Computed values

We ran PET-OMat-S (machine-learned potential) on Al2 B5 N8 Sc1 [Cm, No. 8] (remark: doubtful: the cell and its end members may not have kept one structure) and found that its E_mix (ref. Al3B5N8 and Sc3B5N8, both Cm) is 133.5 meV per atom.